Ru2B3 (space group P63/mmc), -1% biaxial strain in the (11-20) plane by OFR2 → density of states within about 0.2 eV of the Fermi level 0.195 states/eV per atom, energy relative to the unstrained cell 4.139 meV/atom, mean in-plane stress, positive in tension -6.891 GPa
ZrCo2P2 (space group I4/mmm) by HSE → density of states within about 0.2 eV of the Fermi level 0.220 states/eV per atom, spin polarisation near the Fermi level -19.05 %, largest spin moment on one atom 0.847 μB
tetragonal Zn2CoIr (space group P4/mmm) by WC → density of states within about 0.2 eV of the Fermi level 1.224 states/eV per atom, mean Fermi velocity 2.628 10⁵ m/s, spin polarisation near the Fermi level -66.18 %, largest spin moment on one atom 1.025 μB
TaCoAl5 (space group P4/mmm) by LDA → density of states within about 0.2 eV of the Fermi level 0.485 states/eV per atom
tetragonal Ir6CrTi (space group P4/mmm) by mTASK → density of states within about 0.2 eV of the Fermi level 0.722 states/eV per atom, spin polarisation near the Fermi level 26.87 %, largest spin moment on one atom 2.973 μB
Ti5Al2CN2 (space group R-3m) by rMS-RPBEl → density of states within about 0.2 eV of the Fermi level 0.437 states/eV per atom
rhombohedral Fe2Sb3 (space group R-3c) by HSE → density of states within about 0.2 eV of the Fermi level 0.296 states/eV per atom, spin polarisation near the Fermi level 16.02 %, largest spin moment on one atom 3.067 μB
AuSi4P2 (space group C2/m) by GGA-PBEsol → density of states within about 0.2 eV of the Fermi level 0.276 states/eV per atom